Simulation summary

tungsten disilicide (space group I4/mmm, tetragonal), freestanding 1.36-nm-thick (110)-oriented thin film, 6 ML, T = 300 K, I ∥ [1-1-1] / PBEsol + non-self-consistent spin-orbit coupling on rescaled r2SCAN geometries (remark: not checked against measurements) / ballistic conductance per width 7.08 G₀/nm / ballistic conductance per cross-sectional area 0.403 ×10¹⁵ S/m² / ratio to the bulk's ballistic conductance per area 2.46 / ratio to the bulk's conductivity (at the same constant relaxation time) 1.05
nickel monoaluminide (space group Pm-3m, cubic), freestanding 0.61-nm-thick (110)-oriented thin film, 3 ML, T = 300 K, I ∥ [1-10] / r2SCAN (remark: not checked against measurements) / ballistic conductance per width (Fermi level shifted by -0.2 eV) 7.02 G₀/nm / ballistic conductance per width (Fermi level shifted by -0.1 eV) 6.90 G₀/nm / ballistic conductance per width (Fermi level shifted by +0.1 eV) 7.41 G₀/nm / ballistic conductance per width (Fermi level shifted by +0.2 eV) 7.60 G₀/nm
TaP (space group I41md), free-standing 0.65 nm thick (112) film, 6 atomic layers, unlike faces with the top one Ta-terminated, 300 K, current along [11-1] / PBEsol + non-self-consistent spin-orbit coupling on rescaled r2SCAN geometries (remark: not checked against measurements; functionals differ widely on its moments) / ballistic conductance per width (Fermi level shifted by -0.2 eV) 2.65 G₀/nm / ballistic conductance per width (Fermi level shifted by -0.1 eV) 2.95 G₀/nm / ballistic conductance per width (Fermi level shifted by +0.1 eV) 2.49 G₀/nm / ballistic conductance per width (Fermi level shifted by +0.2 eV) 2.56 G₀/nm
rhodium silicide (space group Pnma, orthorhombic), freestanding 0.32-nm-thick (001)-oriented thin film, slab of 4 atomic planes cleaved to leave Si 0.93 Å above the underlying Rh plane on each face, conduction along [010] at 300 K / PBEsol + non-self-consistent spin-orbit coupling on rescaled r2SCAN geometries (remark: not checked against measurements; the relaxation wasn't fully converged; functionals differ widely on its moments) / ballistic conductance per width 5.31 G₀/nm / ballistic conductance per cross-sectional area 1.30 ×10¹⁵ S/m² / ratio to the bulk's ballistic conductance per area 3.46 / ratio to the bulk's conductivity (at the same constant relaxation time) 2.18
ruthenium metal (space group P63/mmc, hexagonal), freestanding 3.05-nm-thick (10-10)-oriented thin film, 26 atomic layers thick, both Ru surface layers 0.78 Å above the subsurface layer as cut, current in the [0001] direction at 300 K / PBEsol on rescaled r2SCAN geometries (remark: not checked against measurements; functionals differ widely on its moments) / ballistic conductance per width (Fermi level shifted by -0.2 eV) 49.5 G₀/nm / ballistic conductance per width (Fermi level shifted by -0.1 eV) 48.2 G₀/nm / ballistic conductance per width (Fermi level shifted by +0.1 eV) 45.9 G₀/nm / ballistic conductance per width (Fermi level shifted by +0.2 eV) 46.9 G₀/nm
nickel monosilicide (space group Pnma, orthorhombic), freestanding 1.84-nm-thick (010)-oriented thin film, thickness: 11 atomic layers, top-side adsorbate: ordered F at 3.5 atoms/nm², temperature: 300 K, transport direction: [100] / PBEsol on rescaled r2SCAN geometries (remark: not checked against measurements) / ballistic conductance per width 12.8 G₀/nm / ballistic conductance per cross-sectional area 0.541 ×10¹⁵ S/m² / ratio to the bulk's ballistic conductance per area 0.827 / ratio to the bulk's conductivity (at the same constant relaxation time) 0.594 / ratio to the clean film's ballistic conductance (along the same crystal direction) 0.881
aluminum (space group Fm-3m, cubic), freestanding 1.15-nm-thick (111)-oriented thin film, thickness: 5 atomic layers, top-side adsorbate: ordered F at 7.3 atoms/nm², temperature: 300 K, transport direction: [10-1] / RPBE on rescaled r2SCAN geometries (remark: not checked against measurements) / ballistic conductance per width (Fermi level shifted by -0.2 eV) 14.2 G₀/nm / ballistic conductance per width (Fermi level shifted by -0.1 eV) 14.8 G₀/nm / ballistic conductance per width (Fermi level shifted by +0.1 eV) 16.4 G₀/nm / ballistic conductance per width (Fermi level shifted by +0.2 eV) 16.9 G₀/nm
CoSi2 (space group Fm-3m), free-standing 0.61 nm thick (111) film, 6 atomic layers, both faces Si-terminated and cut 0.77 Å above the next Co layer, with 8.2 N atoms/nm² adsorbed in an ordered layer on the top face, 300 K, current along [10-1] / r2SCAN (remark: not checked against measurements; the adsorbed layer is unstable against desorbing as molecules) / ballistic conductance per width (Fermi level shifted by -0.2 eV) 5.94 G₀/nm / ballistic conductance per width (Fermi level shifted by -0.1 eV) 5.51 G₀/nm / ballistic conductance per width (Fermi level shifted by +0.1 eV) 4.66 G₀/nm / ballistic conductance per width (Fermi level shifted by +0.2 eV) 4.11 G₀/nm
Mo (space group Im-3m), free-standing 0.73 nm thick (111) film, 8 atomic layers, with 5.8 N atoms/nm² adsorbed in an ordered layer on the top face, 300 K, current along [1-21] / r2SCAN (remark: not checked against measurements) / ballistic conductance per width (Fermi level shifted by -0.2 eV) 6.61 G₀/nm / ballistic conductance per width (Fermi level shifted by -0.1 eV) 5.77 G₀/nm / ballistic conductance per width (Fermi level shifted by +0.1 eV) 3.79 G₀/nm / ballistic conductance per width (Fermi level shifted by +0.2 eV) 5.16 G₀/nm
ruthenium aluminide (space group Pm-3m, cubic), freestanding 0.63-nm-thick (110)-oriented thin film, thickness: 3 atomic layers, top-side adsorbate: ordered F at 7.9 atoms/nm², temperature: 300 K, transport direction: [1-10] / PBEsol on rescaled r2SCAN geometries (remark: not checked against measurements) / ballistic conductance per width 5.48 G₀/nm / ballistic conductance per cross-sectional area 0.673 ×10¹⁵ S/m² / ratio to the bulk's ballistic conductance per area 0.491 / ratio to the bulk's conductivity (at the same constant relaxation time) 0.257 / ratio to the clean film's ballistic conductance (along the same crystal direction) 0.738
molybdenum phosphide (space group P-6m2, hexagonal), freestanding 0.65-nm-thick (11-20)-oriented thin film, 4 ML, T = 300 K, I ∥ [1-100] / r2SCAN (remark: not checked against measurements) / ballistic conductance per width (Fermi level shifted by -0.2 eV) 5.36 G₀/nm / ballistic conductance per width (Fermi level shifted by -0.1 eV) 3.28 G₀/nm / ballistic conductance per width (Fermi level shifted by +0.1 eV) 2.94 G₀/nm / ballistic conductance per width (Fermi level shifted by +0.2 eV) 3.60 G₀/nm
tantalum metal (space group Im-3m, cubic), freestanding 1.82-nm-thick (100)-oriented thin film, 11 ML, T = 300 K, I ∥ [001] / PBEsol on rescaled r2SCAN geometries (remark: not checked against measurements) / ballistic conductance per width (Fermi level shifted by -0.2 eV) 34.6 G₀/nm / ballistic conductance per width (Fermi level shifted by -0.1 eV) 34.0 G₀/nm / ballistic conductance per width (Fermi level shifted by +0.1 eV) 24.8 G₀/nm / ballistic conductance per width (Fermi level shifted by +0.2 eV) 23.0 G₀/nm
rhodium metal (space group Fm-3m, cubic), freestanding 0.76-nm-thick (100)-oriented thin film, thickness: 4 atomic layers, top-side adsorbate: ordered O at 6.9 atoms/nm², temperature: 300 K, transport direction: [011] / RPBE on rescaled r2SCAN geometries (remark: not checked against measurements) / ballistic conductance per width 12.9 G₀/nm / ballistic conductance per cross-sectional area 1.29 ×10¹⁵ S/m² / ratio to the bulk's ballistic conductance per area 0.572 / ratio to the bulk's conductivity (at the same constant relaxation time) 0.347
IrAl (space group Pm-3m), free-standing 0.42 nm thick (110) film, 2 atomic layers, 300 K, current along [1-10] / RPBE on rescaled r2SCAN geometries (remark: not checked against measurements) / ballistic conductance per width 7.37 G₀/nm / ballistic conductance per cross-sectional area 1.33 ×10¹⁵ S/m² / ratio to the bulk's ballistic conductance per area 4.15 / ratio to the bulk's conductivity (at the same constant relaxation time) 3.12
Cu (space group Fm-3m), free-standing 0.72 nm thick (100) film, 4 atomic layers, with 7.8 H atoms/nm² adsorbed in an ordered layer on the top face, 300 K, current along [001] / RPBE on rescaled r2SCAN geometries (remark: not checked against measurements) / ballistic conductance per width (Fermi level shifted by -0.2 eV) 6.62 G₀/nm / ballistic conductance per width (Fermi level shifted by -0.1 eV) 5.52 G₀/nm / ballistic conductance per width (Fermi level shifted by +0.1 eV) 5.67 G₀/nm / ballistic conductance per width (Fermi level shifted by +0.2 eV) 5.71 G₀/nm
CuAl2 (space group I4/mcm), free-standing 1.84 nm thick (110) film, 17 atomic layers, both faces Al-terminated and cut 1.35 Å above the next Al layer, with 4.9 F atoms/nm² adsorbed in an ordered layer on the top face, 300 K, current along [1-1-1] / r2SCAN (remark: not checked against measurements) / ballistic conductance per width (Fermi level shifted by -0.2 eV) 15.2 G₀/nm / ballistic conductance per width (Fermi level shifted by -0.1 eV) 14.4 G₀/nm / ballistic conductance per width (Fermi level shifted by +0.1 eV) 14.4 G₀/nm / ballistic conductance per width (Fermi level shifted by +0.2 eV) 14.7 G₀/nm